{"compound": "Al2O3/GaN(0001) with Ga_Al near the interface", "system": "4.9 Å into the amorphous Al2O3 from interface 2, the N face, (000-1), of GaN against Al2O3, at a site bonded to 5 O, Fermi level at the VBM of GaN, against α-Ga and fcc Al", "method": "HSE06", "remark": "one site in one model; includes a wider rearrangement of the stack; a hybrid's energy for a metal is a doubtful reference; not checked against measurements", "ΔHf (q = -1) [eV]": 8.27}
{"compound": "O_i near the SiO2/4H-SiC interface, polar (0001) and (000-1) faces", "system": "7.2 Å into the 4H-SiC from interface 1, the Si face, (0001), of 4H-SiC against SiO2, bonded to 1 C + 2 Si at charge +2, bonded to 4 Si at charge -2, Fermi level at the VBM of 4H-SiC, against O2 molecules", "method": "HISS", "remark": "one site in one model; not checked against measurements", "ΔHf (q = +2) [eV]": 0.40, "ΔHf (q = 0) [eV]": 0.94, "ΔHf (q = -1) [eV]": 5.60, "ΔHf (q = -2) [eV]": 6.73}
{"compound": "O adatom on Ir(111) precovered with 6.8 CN per nm²", "system": "1.03 nm² cell", "method": "r2SCAN+rVV10//rev-vdW-DF2", "remark": "the same calculation in rev-vdW-DF2 missed its lab check on clean surfaces; the layer rearranges into a higher form than its reference, and a lower one may exist; the search may have missed a lower arrangement of the layer", "formation energy referenced to gas-phase H2O and H2 [eV]": 1.36, "adsorption energy relative to that on the clean surface (positive = destabilized) [eV]": 0.94}
{"compound": "CH3CH(CH)N on the mixed cobalt/silicon-terminated CoSi2 (110) surface", "method": "rev-vdW-DF2", "remark": "this method missed its lab check", "energy of formation from CH4(g), NH3(g) and H2(g) [eV]": 1.97}
{"compound": "interstitial O at the interfaces of SiO2 on both polar surfaces of Al0.25Ga0.75N", "system": "5.1 Å into the Al0.25Ga0.75N from interface 2, the N face, (000-1), of Al0.25Ga0.75N against SiO2, bonded to 2 Al + 2 Ga at charge +2, bonded to 3 Al at charge -2, Fermi level at the VBM of Al0.25Ga0.75N, against O2 molecules", "method": "HSE06", "remark": "one site in one model; not checked against measurements", "ΔHf (q = 0) [eV]": 0.85, "ΔHf (q = -1) [eV]": 4.11}
{"compound": "Ni(NO) adsorbed on Al-terminated NiAl(100)", "method": "rev-vdW-DF2", "remark": "this method missed its lab check; some starts fell apart, so it may be short-lived", "formation energy ΔEf with respect to solid nickel and gaseous NH3, H2O and H2 [eV]": 1.31}
{"compound": "a W vacancy near the interface of amorphous HfO2 on monolayer WSe2", "system": "3.2 Å into the monolayer WSe2 from interface 1, at a site bonded to 6 Se, Fermi level at the VBM of monolayer WSe2, against bcc W", "method": "r2SCAN+rVV10", "remark": "one site in one model; the defect moves or rebonds away from this site; not checked against measurements", "ΔHf (q = +2) [eV]": 4.51}
{"compound": "near-interfacial O_i defect in an a-Al2O3/a-SiO2 stack", "system": "0.7 Å into the amorphous SiO2 from interface 2, bonded to 1 Al + 1 Si at charge +1, bonded to 1 Al + 1 Si at charge -2, Fermi level at the VBM of amorphous Al2O3, against O2 molecules", "method": "HISS", "remark": "one site in one model; the defect moves or rebonds away from this site; not checked against measurements", "ΔHf (q = +1) [eV]": 0.32}